layer of atomic N on the Ir(111) surface, 10.3 nitrogen atoms per square nanometer
functional: BEEF-vdW on rescaled rev-vdW-DF2 geometries
remark: the same calculation in rev-vdW-DF2 missed its lab check on pure metals; metastable, as a structure with two adatoms bonded lies lower
mean adsorption energy per N atom (N taken from gaseous NH3 minus 3/2 H2, negative if exothermic): 1.34 eV

a layer of atomic N on the Ni/Si-terminated NiSi(111) surface, axes b < a < c, 5.2 N atoms/nm²
functional: rev-vdW-DF2
remark: this method missed its lab check on pure metals; the layer reconstructs the surface, and other reconstructions may be lower
mean adsorption energy per N atom (N taken from gaseous NH3 minus 3/2 H2, negative if exothermic): 0.11 eV

a layer of atomic N on the Al-terminated RuAl(100) surface, 9.8 N atoms/nm²
functional: RPBE on rescaled rev-vdW-DF2 geometries
remark: the same calculation in rev-vdW-DF2 missed its lab check on pure metals
mean adsorption energy per N atom (N taken from gaseous NH3 minus 3/2 H2, negative if exothermic): 0.57 eV

layer of atomic N on the Ru(0001) surface, 5.2 nitrogen atoms per square nanometer
functional: r2SCAN+rVV10 on rescaled rev-vdW-DF2 geometries
remark: the same calculation in rev-vdW-DF2 missed its lab check on pure metals
mean adsorption energy per N atom (N taken from gaseous NH3 minus 3/2 H2, negative if exothermic): -0.03 eV